Calculated properties

Compound & Symmetry & Case & Functional & Remark & Result \\
\hline
diamond cubic Si & Fd-3m & Sn on Si's site next to interstitial Si, charge +1, spin 1/2, about Cs symmetry, nucleus: Si with 4 Si at 2.38 to 2.39 Å, 2.77 Å from the atom with the most spin & HSE & this charge is never the stable one & spin density integrated over the atom's Voronoi cell 0.016 electrons; PAW-sphere s spin population of the atom 0.011 electrons; p-projected spin magnetization within the atom's PAW sphere -0.001 electrons; N$_d$↑ − N$_d$↓ in the atom's PAW sphere 0.002 electrons \\
β-N$_4$Si$_3$ & No. 176 & Pt at the Si position (PtSi), charge -1, spin 1/2, about C1 symmetry, nucleus: Si with 4 N at 1.66 to 1.74 Å, 3.11 Å from the atom with the most spin & PBEsol on HSE06 geometries & - & spin density integrated over the atom's Voronoi cell 0.006 electrons \\
monoclinic HfO2 & P21/c & Ti on Hf's site next to interstitial H, charge 0, spin 1/2, about C1 symmetry, nucleus: Hf with 7 O at 2.06 to 2.25 Å, 3.32 Å from the atom with the most spin & HSE & - & spin density integrated over the atom's Voronoi cell 0.003 electrons; N$_d$↑ − N$_d$↓ in the atom's PAW sphere 0.002 electrons \\
α-quartz O$_2$Si & No. 154 & P at the O position (PO), charge +1, spin 1, about C1 symmetry, nucleus: Si with 3 O at 1.59 Å and 1 P at 2.23 Å, 2.23 Å from the atom with the most spin & r2SCAN on HSE06 geometries & the ground state is unsure & spin density integrated over the atom's Voronoi cell 0.045 electrons \\
4H-CSi & - & Mn at the Si position (MnSi), 4H polytype, charge 0, spin 3/2, on the hexagonal site of Si, about C3v symmetry, nucleus: Si with 4 C at 1.85 to 1.89 Å, 3.09 Å from the atom with the most spin, mean of 3 alike & r2SCAN on HSE06 geometries & may be spin-contaminated & spin density integrated over the atom's Voronoi cell 0.014 electrons \\
sinoite (N$_2$OSi$_2$) & - & Fe at the Si position (FeSi), charge -2, spin 2, about C1 symmetry, nucleus: Si with 1 O at 1.64 Å and 3 N at 1.64 to 1.75 Å, 3.04 Å from the atom with the most spin & PBEsol on HSE06 geometries & - & spin density integrated over the atom's Voronoi cell 0.008 electrons \\